| formula | symmetry | method | result |
|---|---|---|---|
| orthorhombic MnNiF4 | Cmmm, #65 | DFT (PBE) | a 6.805 Å; unit cell dimension b 6.830 Å; unit-cell parameter c 3.198 Å; calculated density 4.237 g/cm³; mean nearest-neighbor separation 2.054 Å |
| monoclinic LaYTa2O8 | C2, #5 | DFT (PBE) | a 7.165 Å; unit cell dimension b 11.32 Å; unit-cell parameter c 5.148 Å; calculated density 7.460 g/cm³; mean nearest-neighbor separation 1.982 Å; β angle of the conventional unit cell 130.1 degrees |